DFT results

CsMgCrCl₆ (No. 149) by r2SCAN+U+rVV10 → m_h* (ab plane) 8.1 m_e, hole mass parallel to the c-axis 27 m_e
K₈CaTe₆ (No. 121) by r2SCAN+rVV10 → EFG V_zz (K) 0.93 ×10²¹ V/m², K-site field-gradient asymmetry parameter 0.69, absolute value of the nuclear quadrupole coupling constant of potassium 1.36 MHz, K NQR frequency ν_NQR (highest line) 0.733 MHz, EFG V_zz (Ca) 2.50 ×10²¹ V/m², Ca-site field-gradient asymmetry parameter 0.00
BaAuAl₂ (No. 160) by r2SCAN → unscreened Drude ħω_p 4.04 eV, minimum unscreened plasma energy over polarizations 3.12 eV, lowest plasmon energy 9.42 eV, negative of the ratio of the real to the imaginary part of the permittivity at 633 nm 0.05, solar absorptance of an opaque sample 47 %, T_vis of a 10 nm film 39 %
Pb₄Sn₂Ta₂O₁₃ (No. 44) by HSE06 → calculated energy band gap 2.47 eV
Ba3(VO)2(PO4)4 (P-1) by r2SCAN → C24 -8.6 GPa, C25 8.8 GPa, C26 -18.9 GPa, C34 1.7 GPa, C35 1.8 GPa, C36 -3.5 GPa
Li₃Fe₃CrO₈ (No. 12) by r2SCAN+U → Cr–O nearest-neighbor distance 1.90 Å, Fe–O nearest-neighbor distance 2.00 Å, Li–O nearest-neighbor distance 2.13 Å
LiBaAlP₂ (No. 12) by r2SCAN → absolute value of the nuclear quadrupole coupling constant of barium 39.6 MHz, Ba NQR frequency ν_NQR (highest line) 21.7 MHz, EFG V_zz (Al) -0.79 ×10²¹ V/m², Al-site field-gradient asymmetry parameter 0.07, absolute value of the nuclear quadrupole coupling constant of aluminum 2.81 MHz, Al NQR frequency ν_NQR (highest line) 0.841 MHz
Co₃Mn₃V₂O₁₆ (No. 1) by r2SCAN+U → effective density of states in the valence band at 300 K 5.3e+20 cm⁻³, ΔE to next VB (same spin) 0.03 eV, energy distance to the opposite-spin VBM 0.13 eV